Simulation summary

CrN2Ti in No. 166 (at 6 GPa) was studied in MACE-MPA-0 (machine-learned potential), where its atomic volume equals 9 Å³ per atom.
Ni3Au in R-3m was studied in GGA-PBEsol, where its atomic volume equals 12 Å³ per atom.